First-principles data

crystal & symmetry & case & method & remark & result \\
\hline
the reaction CH3NC(CH3)NCH2* + O* → CH3NC(CH3)NCH* + OH* on Ru(10-15) & - & - & RPBE//rev-vdW-DF2 & not checked against measurements & reaction energy for separately adsorbed reactants and products 0.74 eV \\
gas-phase dissociative ionization e⁻ + CuCl(CNMe) → CuCl⁺ + CNMe + 2 e⁻ & - & CNMe: methyl isocyanide & B2GP-PLYP-D3(BJ)//ωB97X-D3(BJ) & not checked against measurements & thermochemical reaction threshold ΔE(0 K) 12.54 eV \\
LaTe2 & Pma2 & r2SCAN structure, axes b < a < c & r2SCAN + spin-orbit coupling + Boltzmann transport with a constant mean free path & not checked against measurements; without dispersion, so weakly bound layers or chains may lie too far apart; its Fermi surface is small, so slight doping could change this greatly & orbital magnetoresistance with the field perpendicular to the current (three-axis average, field × mean free path = 100 T nm) 7.2 %; orbital magnetoresistance with the field perpendicular to the current (three-axis average, field × mean free path = 1000 T nm) 180 %; orbital magnetoresistance with field parallel to current (average of three axes, B times mean free path = 100 T nm) 0.31 %; orbital magnetoresistance with field parallel to current (average of three axes, B times mean free path = 1000 T nm) 3.5 % \\
the aqueous cleavage of the Si-F bond of Si(SiH3)3-F (a cluster model of silicon after a halogen's etch) by NH3 & - & 3 further explicit waters, etchant at 1 mol/L, associative path & ωB97M-V/SMD//B3LYP-D4 & this method missed its lab check; the change with temperature is unreliable & largest free energy barrier at 80 °C measured from the reactants or any preceding minimum 87.5 kJ/mol; log₁₀(k$_{TST}$/s⁻¹) per bond (80 °C, [etchant] = 1 M) -0.1 \\